Q: What does optB88-vdW on rev-vdW-DF2 geometries give for an ordered monolayer of the thiol C11H24OS (R-SH → RS* + H*, R = 11-hydroxyundecyl, H* on a surface anion) on clean GaN(10-10) surface (2.43 molecules per nm², 2 per cell) (remark: this kind of calculation missed its lab check; such changes were mostly too negative)?
A: The work function change upon coating (vacuum level shift, no band bending) is -0.15 eV.

Task: estimate the rev-vdW-DF2 result for an ordered monolayer of the carboxylic acid C7HF5O2 (R-COOH → RCOO* + H*, R = pentafluorophenyl, H* on a surface anion) on clean AlN(10-10) surface (3.24 molecules per nm², 2 per cell) (remark: this kind of calculation missed its lab check; such changes were mostly too negative).
Answer: work function change upon coating (vacuum level shift, no band bending) -0.75 eV

Q: What does optB88-vdW on rev-vdW-DF2 geometries give for an ordered monolayer of the carboxylic acid C13H10O2 (R-COOH → RCOO* + ½ H2, R = biphenyl-4-yl) on bare Cu(100) surface (3.94 molecules per nm², 2 per cell) (remark: this kind of calculation missed its lab check; such changes were mostly too negative; noisy by about 0.05 eV)?
A: The ΔΦ is -1.39 eV.

Q: What does rev-vdW-DF2 give for an ordered monolayer of the phosphonic acid C12H27O3P (R-PO(OH)2 → RPO3H* + H*, R = dodecyl, H* on a surface anion) on bare tetragonal SrTiO3(001), TiO2-ended (2.2 molecules per nm², 2 per cell) (remark: this kind of calculation missed its lab check; such changes were mostly too negative)?
A: The work function change upon coating (vacuum level shift, no band bending) is -0.67 eV.

Task: estimate the optB88-vdW on rev-vdW-DF2 geometries result for an ordered monolayer of the silanetriol C4H12O3Si (O-H* + R-Si(OH)3 → O-Si(OH)2R* + H2O, R = butyl) on 4H-polytype SiC(0001) with every topmost Si atom bearing one OH (3.49 molecules per nm², 2 per cell) (remark: this kind of calculation missed its lab check; on the hexagonally stacked one of this polytype's two terraces; such changes were mostly too negative; the silanes aren't cross-linked; the uncoated slab has two close forms, which differ in work function).
Answer: work function change upon coating (vacuum level shift, no band bending) -0.10 eV

Q: What does rev-vdW-DF2 give for an ordered monolayer of the carboxylic acid C12H22O2 (R-COOH → RCOO* + ½ H2, R = undec-10-enyl) on bare Al(111) surface (3.63 molecules per nm², 1 per cell) (remark: this kind of calculation missed its lab check; such changes were mostly too negative; a thicker slab binds a little more weakly)?
A: The ΔΦ is -1.29 eV.

Task: estimate the rev-vdW-DF2 result for an ordered monolayer of the phosphonic acid C18H39O3P (R-PO(OH)2 → RPO3H* + ½ H2, R = octadecyl) on bare CoSi2(111), ending in a Si-Co-Si trilayer (3.28 molecules per nm², 2 per cell) (remark: this kind of calculation missed its lab check; such changes were mostly too negative).
Answer: ΔΦ -1.20 eV

Task: estimate the rev-vdW-DF2 result for an ordered monolayer of the phosphonic acid C6H6F9O3P (R-PO(OH)2 → RPO3H* + ½ H2, R = 1H,1H,2H,2H-perfluorohexyl) on bare Ir(111) (3.14 molecules per nm², 2 per cell) (remark: this kind of calculation missed its lab check; such changes were mostly too negative).
Answer: ΔΦ -0.35 eV

Q: What does optB88-vdW on rev-vdW-DF2 geometries give for an ordered monolayer of C6H6O (R-OH → RO* + ½ H2, R = phenyl) on bare Ag(111) surface (4.63 molecules per nm², 2 per cell) (remark: this kind of calculation missed its lab check; such changes were mostly too negative; noisy by about 0.05 eV)?
A: The ΔΦ is -0.12 eV.

Task: estimate the r2SCAN+rVV10 on rev-vdW-DF2 geometries result for an ordered monolayer of the alcohol C10H5F17O (R-OH → RO* + H*, R = 1H,1H,2H,2H-perfluorodecyl, H* on a surface anion) on clean alpha-Al2O3 (1-102) (3.08 molecules per nm², 3 per cell) (remark: this kind of calculation missed its lab check; such changes were mostly too negative).
Answer: work function change upon coating (vacuum level shift, no band bending) 0.31 eV

Task: estimate the rev-vdW-DF2 result for an ordered monolayer of the carboxylic acid C13H10O2 (R-COOH → RCOO* + H*, R = biphenyl-4-yl, H* on a surface anion) on adsorbate-free rutile-type TiO2(110) (2.61 molecules per nm², 1 per cell) (remark: this kind of calculation missed its lab check; sensitive to the slab's thickness; such changes were mostly too negative).
Answer: work function change upon coating (vacuum level shift, no band bending) -1.46 eV

Q: What does r2SCAN+rVV10 on rev-vdW-DF2 geometries give for an ordered monolayer of the alkyne C20H38 (Ge-H* + R-C≡CH → Ge-CH=CHR*, R = octadecyl) on Ge(111) with a full monolayer of atomic H in atop positions (3.61 molecules per nm², 1 per cell) (remark: this kind of calculation missed its lab check; such changes were mostly too negative)?
A: The work function change upon coating (vacuum level shift, no band bending) is -0.87 eV.

Task: estimate the optB88-vdW on rev-vdW-DF2 geometries result for an ordered monolayer of the alcohol C8H18O (R-OH → RO* + ½ H2, R = octyl) on bare Au(111) surface (5.49 molecules per nm², 2 per cell) (remark: this kind of calculation missed its lab check; such changes were mostly too negative; noisy by about 0.05 eV; without the herringbone reconstruction).
Answer: ΔΦ -0.70 eV

Task: estimate the r2SCAN+rVV10 on rev-vdW-DF2 geometries result for an ordered monolayer of the sulfonic acid C6H6O3S (R-SO3H → RSO3* + ½ H2, R = phenyl) on bare Mo(110) surface (4.09 molecules per nm², 2 per cell) (remark: this kind of calculation missed its lab check; such changes were mostly too negative).
Answer: ΔΦ -2.95 eV

Q: What does r2SCAN+rVV10 on rev-vdW-DF2 geometries give for an ordered monolayer of the phosphonic acid C6H7O3P (R-PO(OH)2 → RPO3H* + H*, R = phenyl, H* on a surface anion) on adsorbate-free rutile-type SnO2(110) (2.33 molecules per nm², 1 per cell) (remark: this kind of calculation missed its lab check; sensitive to the slab's thickness; such changes were mostly too negative; protons moved, so the layer isn't quite the equation's product)?
A: The work function change upon coating (vacuum level shift, no band bending) is -1.44 eV.

Task: estimate the BEEF-vdW on rev-vdW-DF2 geometries result for an ordered monolayer of the thiol C11H25NS (R-SH → RS* + ½ H2, R = 11-aminoundecyl) on bare Ta(110) surface (3.72 molecules per nm², 2 per cell) (remark: this kind of calculation missed its lab check; such changes were mostly too negative).
Answer: ΔΦ -2.46 eV